DFT results

amorphous In-Ga-Zn oxide (In:Ga:Zn = 2:1:1), In atom (with a share of the trapped electrons; neighbours O at 2.15, 2.22, 2.30, 2.41 and 2.50 Å; nearest metal Ga at 2.80 Å; 1.76 Å from the defect) at an O vacancy holding one H (charge -1; as H on metal; the missing O was bonded to 1 In, 1 Ga and 1 Zn; nearest metals Ga at 1.5 Å, In at 1.8 Å, Zn at 2.1 Å, In at 3.6 Å and In at 3.6 Å) by LAK ΔSCF on r²SCAN geometries (remark: not checked against measurements; a learned potential made the glass; it may ionize in a larger cell; metals trap two of the electrons, and in HSE06 such forms are almost never as stable as charge +1; without the cell's charged background, about 0.2 eV higher per unit of positive charge) -> core-level In 3d binding-energy shift (relative to its element's mean in the defect-free film) -0.74 eV
amorphous In-Ga-Zn oxide (In:Ga:Zn = 5:1:6), O atom (neighbours Zn at 1.95 Å (which has 4 O), Zn at 1.98 Å (4 O), In at 2.13 Å (5 O), Zn at 2.21 Å (4 O); 2.35 Å from the defect) at an O vacancy (charge +2; the missing O was bonded to 2 In and 2 Zn; nearest metals In at 2.2 Å, Zn at 2.5 Å, Zn at 2.5 Å, Zn at 2.9 Å and Zn at 3.2 Å) by LAK ΔSCF on r²SCAN geometries (remark: not checked against measurements; a learned potential made the glass; includes a lasting rearrangement of the glass; without the cell's charged background, about 0.2 eV higher per unit of positive charge) -> core-level O 1s binding-energy shift (relative to its element's mean in the defect-free film) 0.91 eV
methyl-terminated OSG (SiCOH) with Me/Si ≈ 0.33 (Si30C10O55H30 cell), reaction Si-CH3 + CH3OH → Si-OCH3 + CH4 of one molecule with one Si-CH3 bond, single Si–C bond (1.84 Å) selected for a low-lying transition state, with the Si under attack coordinated by 3 O + 1 C and the leaving C coordinated by 3 H + 1 Si, angles to the bond 110°, 111° and 112°, bare site before the molecule approaches by r²SCAN+rVV10 (remark: the glass is a bond-switching model) -> Bader charge of the attacked Si 3.15 e, Bader charge of the leaving C -0.75 e
monolayer H-MoTe2 on a monolayer of polar Ga2Te3 isostructural with α-In2Se3, 2×2 on √3×√3 cells, rotated by 30°, the polar layer strained to fit, the polar layer's dipole away from H-MoTe2, which lies on its sixfold side by rev-vdW-DF2 (remark: not checked against measurements; rough, as the gap is nearly or fully closed; sensitive to the choice of valence shells) -> interlayer binding energy 17.20 meV/Å², interlayer spacing between the facing atomic planes 3.650 Å